Computed values

compound & space group & case & theory & remark & result \\
\hline
the bcc W(110) / Si-terminated fluorite CoSi2(111) junction & - & listed from the bottom up, matched at 12:7 surface cells, strained by up to 1.4%, each crystal's close-packed rows turned from the last one's by 24° & DFT-r2SCAN & an idealized interface & Q_Bader/A of the lower W 2.0 e/nm²; net Bader charge per area of the upper CoSi2 -2.0 e/nm² \\
HfO2 in the antipolar Pbca structure, dual-substituted on the cation sublattice with 3.12% La and 3.12% Nb & - & zero stress, one Hf30LaNbO64 special quasirandom structure (SQS) & r2SCAN+rVV10 & - & effective coordination of La atoms 6.9; average bond length of La 2.366 Å; effective coordination of Hf atoms 6.8; average bond length of Hf 2.135 Å; effective coordination of Nb atoms 6.6; average bond length of Nb 2.049 Å \\
Cl-doped amorphous In-Zn-O (one Cl_O, In:Zn = 1:2) & - & charge -1, as a chloride ion, with two electrons trapped near it, with Cl bonded to Zn at 2.27 Å, Zn at 2.64 Å, Zn at 2.85 Å & DFT-r2SCAN & a learned potential made the glass; the ion has left its site, so it's more like an interstitial near a neutral vacancy; in a larger cell the conduction band may take its electrons & highest harmonic vibrational frequency of the defect atoms (host fixed) 233 1/cm; Bader charge on that Cl atom -0.66 e \\
gas-phase reaction Mo(NEt2)5 → Mo(NHEt)(NEt2)4 + C2H4 & - & - & transition-state theory on PBE0-D3(BJ) & not checked against measurements & base-10 logarithm of the high-pressure limiting rate constant (in s⁻¹) at 200 °C -15.1; base-10 logarithm of the high-pressure limiting rate constant (in s⁻¹) at 300 °C -10.1; base-10 logarithm of the high-pressure limiting rate constant (in s⁻¹) at 400 °C -6.6 \\
monoclinic (P21/c) HfO2 with La on 6.25% of the cation sites, Sc on 6.25% of the cation sites and compensating vacancies on 3.12% of the O sites & - & stress-free, one quasi-random Hf28La2Sc2O62 cell & DFT-r2SCAN & - & average clamped static dielectric constant 18.3; lowest principal static dielectric constant at constant strain 15.6; intermediate principal static dielectric constant at constant strain 18.9; largest principal static relative permittivity ε^S 20.4 \\
gas-phase reaction SeH(NEtMe) → SeH + NEtMe & - & - & a collision-limit estimate on ωB97M(2)//PBE0-D3(BJ) & not checked against measurements & upper bound on log10(k∞/s⁻¹) at 200 °C -4.8; upper bound on log10(k∞/s⁻¹) at 300 °C -0.8; upper bound on log10(k∞/s⁻¹) at 400 °C 2.0 \\
Ti(NH3)Br* → Ti(NH3)* + Br* on N/Ti-terminated TiN(100) & - & - & harmonic transition-state theory on optB88-vdW//rev-vdW-DF2 & the same calculation in rev-vdW-DF2 missed its lab check on barriers & log10 of the forward rate constant in s⁻¹ at 200 °C 1.7; log10 of the forward rate constant in s⁻¹ at 300 °C 3.8; log10 of the forward rate constant in s⁻¹ at 400 °C 5.4 \\
amorphous Ta2O5 with 4.7 OH per nm² & - & bis(ethylcyclopentadienyl)ruthenium adsorbed on a full inhibitor layer of butylphosphonic acid (bound by BuPO3H2 + OH* → PC4H10O3* + H2O; 4.7 per nm²), less one molecule per cell,, 1.27 nm² cell & transition-state theory on HSE06-D3(BJ)//r2SCAN+rVV10 & not checked against measurements; one patch of a glass that a learned potential made; the reference layer relaxed to a lower form; the slab has a lower form; with estimated vibrations & Arrhenius activation energy of molecular desorption at 250 °C 0.67 eV; log10 of the rate coefficient for molecular desorption in s⁻¹ at 150 °C 10.2; log10 of the rate coefficient for molecular desorption in s⁻¹ at 250 °C 11.8; log10 of the rate coefficient for molecular desorption in s⁻¹ at 350 °C 12.8 \\
gaseous ZnMe(hfac) & - & name: (hexafluoroacetylacetonato)(methyl)zinc & PBE0-D3(BJ)//ωB97X-D3(BJ) & not checked against measurements & vertical ionization energy 9.92 eV; AIE 9.49 eV; vertical EA 1.32 eV; adiabatic electron affinity 1.82 eV; vertical electron detachment energy of the anion 2.27 eV \\
wurtzite ZnO & - & (Na_Zn + H_i) complex, charge 0, atom: Na with 4 O at 2.18 to 2.27 Å, part of the defect & PBEsol ΔSCF on r2SCAN geometries & such values missed their lab check, which had only other elements & Na 1s XPS chemical shift vs. Na on the Zn site (q = -1) 1.08 eV \\
formation of the weakly bound complex GeH2⁺ plus free GeH3 and 2 outgoing electrons by electron impact on gas-phase GeH2(GeH3) & - & - & CCSD(T)//ωB97X-D3(BJ) & not checked against measurements & E_th (thermochemical, 0 K) 10.80 eV \\
Zr-substituted rutile TiO2 (6 Zr_Ti per 8-f.u. cell) & - & single-domain Cm phase at 0 K, one quasirandom cell, lattice parameters fixed at their stress-free values, ideal rutile frame with a ≤ b & DFT (LDA) & the same calculation in r2SCAN+rVV10 missed its lab check; the cell is polar, so this may be a frozen ferroelectric's response; undoped rutile TiO2 comes out much too soft & dielectric constant along b between fields of ±1 MV/cm 47.8; field-induced polarization at 1 MV/cm along the b axis, for the stiffer field polarity 4.07 μC/cm²; volumetric capacitive energy density at 1 MV cm⁻¹ along b, for the field sign giving the smaller induced polarization 1.99 J/cm³; induced polarization ΔP at E = 1 MV/cm in the more polarizable sense of b 4.22 μC/cm²; energy stored per unit volume in a 1 MV/cm field along the softer of the ±b directions 2.13 J/cm³ \\
AlHF2* → AlHF* + F* on Al/Ni-terminated NiAl(110) & - & - & rev-vdW-DF2 & this method puts whole depositions too far uphill & reaction energy for separately adsorbed reactants and products 0.88 eV \\
an isolated pair of neutral Nb and Re atoms & - & lowest electronic state found, spin-unrestricted & scalar-relativistic r2SCAN & - & ⟨S**2⟩ at r = 0.35 Å 0.00; ⟨S**2⟩ at r = 0.4 Å 2.01; ⟨S**2⟩ at r = 0.45 Å 2.01; ⟨S**2⟩ at r = 0.5 Å 2.01; ⟨S**2⟩ at r = 0.6 Å 2.01; ⟨S**2⟩ at r = 0.7 Å 2.00 \\
otherwise H-covered Ge(001)-2×1, with its top layer of Si & - & band of the rock of SiH2 bonded to two Ge (one mode per cell) at the reacting site before the step Cl* + H* → HCl(g) (with both atoms from the first of two neighbouring top atoms that aren't dimerised (SiH-Cl and SiH-H); each site atom also has an outer H), 2.6 nm² per periodic cell & DFT-PBEsol & not checked against measurements; rough, from few k-points & per-cell infrared absorption intensity summed over x and y in the surface plane 65 km/mol \\
silicon adatom on the mixed osmium–silicon termination of CsCl-type OsSi(110) & - & ideal truncation of the bulk crystal & DFT-r2SCAN & not checked against measurements; this ideal face wouldn't be stable in equilibrium; uses lower magnetic states in which it wasn't relaxed & effective attempt frequency ν* (Vineyard) for migration across [001] 0.57 THz; magnitude of the imaginary frequency at the saddle point, across [001] 2.7 THz \\
clean CoSi2(111) surface with Si–Co–Si trilayer termination & - & surface Si atom (bonded to 3 Co, and to N of the adsorbate; 0.2 Å above the adsorbate-free surface's top heavy atom) beside intact adsorbed trisilylamine, coverage 0.91 × 10¹⁴ cm⁻² & PBEsol ΔSCF on r2SCAN+rVV10 geometries & its lab check passed, but had no case like this; at best metastable, as a reacted form is lower & E_B(Si 2p3/2) (E_F = 0, calibrated to one experimental line) 99.62 eV; Si 2p3/2 binding energy shift relative to the substrate peak 0.04 eV \\
aqueous conversion of [Fe(C6H5O3)(H2O)4]²⁺ (octahedral, sextet, ligand bound by 1 carbonyl O and 1 phenolic O) to [Fe(C6H6O3)(OH)(H2O)4]²⁺ (octahedral, sextet, ligand bound by 1 phenolic O, protonated at carbonyl O) & - & balanced by liquid water; ligand, in any protonation state: maltolate & ωB97M-V/SMD//B3LYP-D4 with no outer waters & not checked against measurements & change in standard Gibbs free energy at 25 °C 27.8 kJ mol⁻¹ \\
oxygen vacancy (V_O) close to the interface between amorphous HfO2 and amorphous InGaZn4O7 & - & 0.9 Å into the amorphous InGaZn4O7 from interface 2, total charge +2, reaction: H in the O vacancy + H on a nearby anion → the vacancy + H2 & HISS & one path at one site in one model; the H2 is bound to the site; an end point may not be fully relaxed; the end is hardly a minimum; more than one step, with one saddle converged; no saddle lies above both ends; not checked against measurements & reverse activation energy 0.00 eV \\
orthorhombic Rb2Au3 & Immm & r2SCAN-optimized geometry with lattice parameters a < b < c & r2SCAN + Boltzmann transport with a constant mean free path & this method missed its lab check; so anisotropic that a polycrystal's value can lie far from the mean & ordinary Hall coefficient R_0 at 295 K in a weak field parallel to a (negative for electron-like carriers) -6.62 ×10⁻¹⁰ m³/C; ordinary low-field Hall coefficient R_H for B ∥ b at 295 K (negative for electrons) -7.14 ×10⁻¹⁰ m³/C; low-field ordinary Hall coefficient R_H at 295 K for B ∥ c 1.20 ×10⁻¹⁰ m³/C; direction-averaged ordinary low-field Hall coefficient R_H at 295 K (negative for electrons) -4.19 ×10⁻¹⁰ m³/C \\
cubic RuAl & Pm-3m & (5 5 -1)-oriented surface, unreconstructed, vicinal to (110), second most stable step-edge termination (PBEsol, mid-range chemical potentials), lowest-coordinated atom 7-fold Ru, deficit of 0.5 Al atoms per period relative to bulk plus terraces & r2SCAN+rVV10 on rescaled PBEsol geometries & not checked against measurements; run without spin, though a magnetic state lies lower & surface formation energy (chemical potentials midway between the pure elements' limits) 3.10 J/m2 \\
Er-substituted wurtzite GaN (33.3% cation-site substitution) & - & no applied stress, one SQS realization with cell contents Ga32Er16N48, uniformly poled (one domain) & DFT-r2SCAN & not checked against measurements & piezoelectric stress coefficient e33 1.72 C/m2; piezoelectric stress coefficient e31 -0.59 C/m2; piezoelectric stress coefficient e15 -0.30 C/m2; effective piezoelectric stress coefficient e31,f of a clamped film -1.50 C/m2 \\
reaction SiH* → H* + Si* on Si-terminated C49-TiSi2(021) (axes a < c < b) & - & - & r2SCAN+rVV10//rev-vdW-DF2 & not checked against measurements & reaction energy for separately adsorbed reactants and products -0.03 eV \\
Zr_W in free-standing monolayer 2H-WSe2 & - & - & DFT-HSE06 & such sites, shapes and spins missed their lab check & Zr Bader charge, charge state -1 1.78 e; μ_spin, net, at charge -2 0.0 μB; nearest-neighbor Zr–Se distance in charge state -2 2.63 Å; Zr Bader charge, charge state -2 1.76 e \\
amorphous In-Ga-Zn oxide (In:Ga:Zn = 4:1:1) & - & O atom (bonded to 2 In and 1 Ga; 2.93 Å from the defect) at an O vacancy (charge 0; the missing O was bonded to 3 In and 1 Ga; nearest metals Ga at 1.5 Å, In at 1.8 Å, In at 2.3 Å, In at 2.8 Å and In at 3.8 Å) & HSE06 on r2SCAN geometries & such values missed their lab check; a learned potential made the glass & ¹⁷O NMR quadrupolar coupling parameter C_Q 5.52 MHz \\
RhH2 + O⁺ + 2e⁻ channel in the electron ionization of gas-phase Rh(O)H2 & - & - & CCSD(T)//ωB97X-D3(BJ) & not checked against measurements; a large triples correction & E_th (thermochemical, 0 K) 17.00 eV \\
a C dangling bond (backed by three C, a C on a Si site of the top layer) near the interface of SiO2 on the polar faces of 4H-SiC (model 4) & - & 0.9 Å into the 4H-SiC from interface 1, the Si face, (0001), of 4H-SiC against SiO2, total charge +1, reaction: C-H + H on an anion → bare C + H2 & DFT-HSE06 & one path at one site in one model; this method missed its lab check & energy of the transition state relative to the neutral dangling bond alone, H2 in the gas and a hole at the valence edge of 4H-SiC -0.36 eV; energy of the final state relative to the neutral dangling bond alone, H2 in the gas and a hole at the valence edge of 4H-SiC -1.32 eV \\
third transition state in the aqueous cleavage of the Si-N bond of Si(NH2)2-NH in the ring Si(NH2)2NH(SiH2NH) (a cluster model of silicon nitride) by HF with H3O⁺ & - & 3 further explicit waters, etchant at 1 mol/L, its parts already together, associative path; at this point: Si-N breaks & B3LYP-D4/C-PCM & - & Si–N distance to the leaving group 2.572 Å; modulus of the imaginary frequency ω_i 114 1/cm \\
aqueous equilibrium [Ce(H2O)9]⁴⁺ + C2H4NO2⁻ ⇌ [Ce(C2H5NO2)(OH)(H2O)5]³⁺ + 3 H2O & - & ligand, in any protonation state: glycinate & LC-ωPBE-D3(BJ)/SMD//B3LYP-D4 with no outer waters & the same calculation in ωB97M-V/SMD missed its lab check; the method's mean absolute error on like measurements is 8.8 log units & log10 K_assoc at T = 25 °C 31.2 \\
orthorhombic Si2N2O & Cmc2_1 & V_N defect, charge +2, spin 1/2, about C1 symmetry, nucleus: Si with 1 O at 1.59 Å and 2 N at 1.69 to 1.70 Å, with the most spin & DD-PBE0 on HSE06 geometries & this charge is never the stable one & net spin within the atom's Voronoi cell 0.361 electrons \\
Pca2_1 HfO2 (101) slab in vacuum (3 cation layers) & - & polar axis ∥ c, adsorbate-free, P+ and P− faces refer to the as-cut slab & r2SCAN+rVV10 & not checked against measurements & polymorph energy of the bulk from which the slab was cut, measured from the monoclinic (P21/c) bulk 44.8 meV per cation \\
AlCl3 adsorbate on the clean (111) surface of platinum & - & coverage 0.94 × 10¹⁴ cm⁻², molecular state & vdW-DF2 & the same calculation in r2SCAN+rVV10 missed its lab check; counts from the monomer, though the vapour can be largely dimers & adsorption energy, defined as E(adsorbate/surface) − E(surface) − E(free adsorbate) -1.18 eV \\